Simulation summary

With LAK on r2SCAN geometries, we obtain for an O atom (bonded to 2 Ga and 1 Zn; 3.70 Å from the defect) at interstitial H (charge -1; as a hydroxyl; nearest metals Ga at 2.4 Å, Zn at 2.6 Å, In at 2.6 Å, Ga at 3.0 Å and Ga at 3.1 Å) in amorphous InGaZnO4 of low density (4.75 g/cm³) (remark: such values missed their lab check; a learned potential made the glass; metals trap two of the electrons, and in HSE06 such forms are almost never as stable as charge +1; includes a lasting rearrangement of the glass) a ¹⁷O QCC (C_Q) of -4.97 MHz.